Calculated properties

Formula	System	Theory	Remark	Result
Be-doped AlSb (F-43m, 5.4×10²⁰ cm⁻³, 3.12% of Al sites substituted)	neutral dopants in a periodic supercell, lattice constants fixed at the undoped r2SCAN+rVV10 values, without SOC	LAK on r2SCAN geometries	the same calculation in HSE06 missed its lab check	optical hole mass with EF shifted rigidly in the undoped host bands to give the same hole count 0.421 m0; unscreened plasma energy of the undoped host in the rigid-band approximation at the same hole concentration 1.32 eV
Si-doped InAlP₂ (P-4m2, 1.4×10²¹ cm⁻³, 12.5% of In sites substituted)	atomically ordered alloy, neutral dopants on a regular lattice, r2SCAN cell of the dopant-free crystal, SOC off	r2SCAN	the same calculation in HSE06 missed its lab check	optical effective mass of the undoped host in the rigid-band approximation at the same electron concentration 0.446 m0; unscreened plasmon energy of the undoped host at matched electron density in the rigid-band approximation (RBA) 2.05 eV
Sb-doped 2H-MoSe₂ (P63/mmc, 6.25% of Se sites substituted, 2.0×10²¹ cm⁻³)	layered bulk crystal, periodic neutral dopants, pristine r2SCAN+rVV10 cell, no SOC	HSE06 on r2SCAN+rVV10 geometries	this method missed its lab check; the sampled k-points may miss some valleys	Drude effective mass of the pure host with as many valence-band holes on a homogeneous negative background 0.940 m0; bare plasma energy of the undoped host with the same number of holes in jellium 1.72 eV
c-BN:Se (F-43m) with Se_N on 1.56% of N sites, 1.3×10²¹ cm⁻³	neutral dopants on a regular lattice, r2SCAN cell of the dopant-free crystal, SOC off	TASK on r2SCAN geometries	the same calculation in HSE06 missed its lab check	optical effective mass of the undoped host in the rigid-band approximation at the same electron concentration 0.397 m0; unscreened plasmon energy of the undoped host at matched electron density in the rigid-band approximation (RBA) 2.15 eV
Te-doped GaP (F-43m, 7.7×10²⁰ cm⁻³, 3.12% of P sites substituted)	neutral dopants on a regular lattice, r2SCAN cell of the dopant-free crystal, SOC off	HSE06 on r2SCAN geometries	this method missed its lab check; the sampled k-points may miss some valleys	optical mass of the pristine host at the same free-electron density with compensating jellium 0.418 m0; intraband plasma frequency of the pure host at equal electron doping with a homogeneous neutralizing background 1.60 eV
AlAs (space group F-43m) doped with Cd to 1.4×10²¹ cm⁻³ (6.25% substitution of Al)	neutral dopants on a regular lattice, r2SCAN cell of the dopant-free crystal, SOC off	HSE06 on r2SCAN geometries	this method missed its lab check	optical hole mass with EF shifted rigidly in the undoped host bands to give the same hole count 0.554 m0; unscreened plasma energy of the undoped host in the rigid-band approximation at the same hole concentration 1.84 eV
BAs (space group F-43m) doped with Sn to 1.1×10²¹ cm⁻³ (3.12% substitution of B)	neutral dopants on a regular lattice, r2SCAN cell of the dopant-free crystal, SOC off	LAK on r2SCAN geometries	the same calculation in HSE06 missed its lab check	optical effective mass of the undoped host in the rigid-band approximation at the same electron concentration 0.376 m0; unscreened plasmon energy of the undoped host at matched electron density in the rigid-band approximation (RBA) 2.04 eV
2H-WSe₂ (P63/mmc) substitutionally doped with phosphorus to 3.2×10²⁰ cm⁻³ (1% of the selenium sites)	layered bulk crystal, periodic neutral dopants, pristine r2SCAN+rVV10 cell, no SOC	TASK on r2SCAN+rVV10 geometries	the same calculation in HSE06 missed its lab check	optical hole mass with EF shifted rigidly in the undoped host bands to give the same hole count 0.819 m0; unscreened plasma energy of the undoped host in the rigid-band approximation at the same hole concentration 0.737 eV
AlP (space group F-43m) doped with Mg to 1.5×10²¹ cm⁻³ (6.25% substitution of Al)	neutral dopants on a regular lattice, r2SCAN cell of the dopant-free crystal, SOC off	HSE06 on r2SCAN geometries	this method missed its lab check	optical hole mass with EF shifted rigidly in the undoped host bands to give the same hole count 0.638 m0; unscreened plasma energy of the undoped host in the rigid-band approximation at the same hole concentration 1.81 eV
BAs (space group F-43m) doped with Se to 1.1×10²¹ cm⁻³ (3.12% substitution of As)	neutral dopants on a regular lattice, r2SCAN cell of the dopant-free crystal, SOC off	HSE06 on r2SCAN geometries	this method missed its lab check	optical effective mass of the undoped host in the rigid-band approximation at the same electron concentration 0.368 m0; unscreened plasmon energy of the undoped host at matched electron density in the rigid-band approximation (RBA) 2.07 eV
GaP (space group F-43m) doped with Se to 1.5×10²¹ cm⁻³ (6.25% substitution of P)	neutral dopants on a regular lattice, r2SCAN cell of the dopant-free crystal, SOC off	HSE06 on r2SCAN geometries	this method missed its lab check; the sampled k-points may miss some valleys	optical mass of the pristine host at the same free-electron density with compensating jellium 0.405 m0; intraband plasma frequency of the pure host at equal electron doping with a homogeneous neutralizing background 2.29 eV
Ge-doped BAs (F-43m, 5.7×10²⁰ cm⁻³, 1.56% of As sites substituted)	neutral dopants on a regular lattice, r2SCAN cell of the dopant-free crystal, SOC off	LAK on r2SCAN geometries	the same calculation in HSE06 missed its lab check	optical hole mass with EF shifted rigidly in the undoped host bands to give the same hole count 0.338 m0; unscreened plasma energy of the undoped host in the rigid-band approximation at the same hole concentration 1.53 eV